[r²SCAN with HSE06 band edges] B20 RuSi, interstitial Cu (Cuᵢ) (remark: an unsure finite-size correction; a lower state may be missing; such peaks were too low in GaN; this method missed its lab check on levels): luminescence peak if a centre of charge 0 captures a hole radiatively = 0.45 eV
[r²SCAN with HSE06 band edges] cuprite (Cu₂O), Ta dopant on a Cu site (Ta_Cu) (remark: an unsure finite-size correction; such peaks were too low in GaN): emission maximum assuming radiative electron capture by a center of charge +3 = 1.24 eV
[r²SCAN+rVV10 with HSE06 band edges] ordered In₀.₇₅Al₀.₂₅As (No. 215), Cu dopant on an Al site (Cu_Al), an ordered alloy (remark: such peaks were too low in GaN; this method missed its lab check on levels): luminescence peak if a centre of charge -2 captures a hole radiatively = 0.61 eV
[r²SCAN with HSE06 band edges] Si2ON2 (Cmc21), interstitial Mn (remark: a lower state may be missing; an unsure finite-size correction; such peaks were too low in GaN): luminescence peak if a centre of charge +1 captures a hole radiatively = 2.60 eV
[r²SCAN with HSE06 band edges] β-Ga₂O₃, interstitial N (Nᵢ) (remark: a lower state may be missing; such peaks were too low in GaN): luminescence peak if a centre of charge 0 captures a hole radiatively = 1.01 eV
[r²SCAN with HSE06 band edges] 4H-SiC, Li dopant on a Si site (Li_Si), on the 2a site with 4 C neighbours at a mean 1.88 Å (remark: such peaks were too low in GaN): luminescence peak if a centre of charge -2 captures a hole radiatively = 1.52 eV
[r²SCAN with HSE06 band edges + a polaron self-interaction correction] Pb2ZrTiO6 (R3m), Al on Ti's site (remark: such peaks were too low in GaN; this method missed its lab check on levels): emission maximum assuming radiative electron capture by a center of charge 0 = 2.61 eV
[r²SCAN with HSE06 band edges] ordered Hf₀.₅Zr₀.₅O₂ (No. 65), B dopant on an O site (B_O), on the 4j site with 2 Hf + 1 Zr neighbours at a mean 2.10 Å (remark: such peaks were too low in GaN): luminescence peak if a centre of charge +3 captures a hole radiatively = 1.47 eV